DFT results

Calculations on a neutral Pd vacancy (9-fold site) in SrPd3Si [P4/nmm] (supercell size: 40 atoms, reference: pure elements) with GGA-PBEsol yield a formation enthalpy of 1.34 eV. Calculations on a neutral S vacancy (site 7 of 7) in Hf2Sn2S7Se [Pm] (supercell size: 24 atoms, reference: pure elements) with r²SCAN (remark: doubtful: it includes the strain energy of another functional's geometry) yield a formation enthalpy of 2.22 eV.